First-principles data

AlB2N3 in P-4m2, ε_biax = +1% in the (001) plane | r2SCAN+D3(BJ) | atomic volume: 7.3 Å^3/atom
GaSnO3 in P-31m | MS2 (remark: doubtful: it includes the strain energy of another functional's geometry) | ΔHf: -1.62 eV per atom
CoNi2 in I4/mmm | DFT-r2SCAN (remark: without LO-TO splitting) | top zone-centre optical mode: 288 cm-1
Mn2PtNi9 in P-3m1 | AM05 | magnetic moment: 1.03 μ_B/atom